Computed values

Q: What does r2SCAN+rVV10 give for a single Sn adatom on monolayer h-BN (unreacted with the surface) (remark: this method missed its lab check)?
A: The binding energy against the free atom (positive if bound) is 0.55 eV.

Task: estimate the PW6B95-D3(BJ)//ωB97X-D3(BJ) result for the gas-phase protolysis Ni(EtCp)2 + HI → Ni(EtCp)I + EtCpH (EtCpH: 1-ethylcyclopentadiene) (remark: the same calculation in ωB97M-V missed its lab check on transition metals' reaction enthalpies).
Answer: reaction enthalpy at 298 K -13.3 kJ/mol